Simulation summary

crystal & space group & functional & CIELAB lightness & CIELAB a* & CIELAB b* (+ yellow, − blue) & chroma C* \\
\hline
Ga$_2$PtCa & Cmcm & r2SCAN & 77 & 3 & 1 & 3 \\
Sc$_{10}$C$_3$Sb$_4$ & I4/mmm & r2SCAN & 62 & 0.00 & -7 & 7 \\
IrHo$_3$ & Pnma & r2SCAN & 75 & 2 & 4 & 5 \\
SnAgMg$_2$ & P2$_1$/m & r2SCAN & 83 & 3 & -3 & 4 \\
ZrAgInSn & Pmmm & r2SCAN & 79 & 0.00 & 1 & 1 \\
In$_5$PtMg & P4/mmm & r2SCAN & 93 & -1 & 3 & 3 \\
ordered RuI$_{1.5}$Br$_{1.5}$ & Pm & r2SCAN+rVV10 & 63 & -3 & 2 & 4 \\
TiSnSe4 & P2/m & r2SCAN+rVV10 & 62 & 5 & 3 & 6 \\
Mo$_2$W$_3$V$_2$ & C2/m & r2SCAN & 80 & 1 & 0.00 & 2 \\
La$_6$SiAs$_2$S$_3$ & C2/m & r2SCAN+rVV10 & 58 & -2 & -5 & 6 \\
Zn$_5$Dy & P6/mmm & r2SCAN & 79 & -1 & 1 & 1 \\
PtPd$_2$Hf & Cmcm & r2SCAN & 79 & -2 & -4 & 4 \\
Ta2RuPt & C2/m & r2SCAN & 80 & -1 & 4 & 4 \\
Al$_6$Ga$_2$Cu & Immm & r2SCAN & 86 & -5 & -7 & 9 \\
HgAs$_2$ & C2/m & r2SCAN+rVV10 & 76 & 0.00 & -2 & 2 \\
ZnAgHf & P4/nmm & r2SCAN & 81 & -2 & -4 & 4 \\